formula  space group  system  theory  volume change at 15% tensile strain [%]  volume change at 16.2% tensile strain [%]  volume change at 17.5% tensile strain [%]
AlN (aluminum nitride)  P63mc  ordered alloy with gallium at a site fraction x = 1/2 on the aluminum sublattice, wurtzite phase, neutral AlGaN2 cell with P3m1 symmetry, Ga ordered in complete (0001) layers, under uniaxial tensile stress along [0001]  DFT (r2SCAN)  12.3  13.6  15.2